* BaZn2AlSn(100) surface in I4mm, No. 107, 4.6 Å thick film: r2SCAN average DOS within approximately ±0.2 eV of the Fermi level 0.488 states/eV per atom
* WPd12 in Im-3, (001) surface, 3.7 Å film: r2SCAN average DOS within approximately ±0.2 eV of the Fermi level 1.071 states/eV per atom
* Ba2SrPd(010) surface in Immm, No. 71, 6.1 Å thick film: SG4 average DOS within approximately ±0.2 eV of the Fermi level 0.998 states/eV per atom
* Sc4HfRu(110) surface in P4/mmm, No. 123, 6.8 Å thick film: HSE06 average DOS within approximately ±0.2 eV of the Fermi level 1.088 states/eV per atom
* EuC2(100) surface in I4/mmm, No. 139, 7.6 Å thick film: r2SCAN average DOS within approximately ±0.2 eV of the Fermi level 1.692 states/eV per atom, spin polarization near the Fermi level 93.78 %, largest atomic spin magnetic moment 6.762 μ_B
* ZnGaSnSb3 in Imm2, No. 44: PBEsol average DOS within approximately ±0.2 eV of the Fermi level 0.052 states/eV per atom
* La3NiSn(10-10) surface in P63/mmc, No. 194, 6.4 Å thick film: r2SCAN (remark: doubtful) average DOS within approximately ±0.2 eV of the Fermi level 1.044 states/eV per atom
* Ti4Co3Pd(11-20) surface in R-3m, No. 166, 4.2 Å thick film: PBEsol average DOS within approximately ±0.2 eV of the Fermi level 0.923 states/eV per atom, largest atomic spin magnetic moment 0.000 μ_B
* ZrPd2Cu(100) surface in I4/mmm, No. 139, 5.9 Å thick film: r2SCAN average DOS within approximately ±0.2 eV of the Fermi level 1.063 states/eV per atom
* Y3CuZn2 in P4/mmm, (101) surface, 9.9 Å film: PBEsol average DOS within approximately ±0.2 eV of the Fermi level 0.988 states/eV per atom
* Au2GaSn2(010) surface in Cmc21, No. 36, 13.0 Å thick film: r2SCAN average DOS within approximately ±0.2 eV of the Fermi level 0.302 states/eV per atom
* Fe4Co(10-10) surface in P-3m1, No. 164, 6.3 Å thick film: PBEsol (remark: doubtful) average DOS within approximately ±0.2 eV of the Fermi level 1.392 states/eV per atom, spin polarization near the Fermi level -0.09 %, largest atomic spin magnetic moment 2.217 μ_B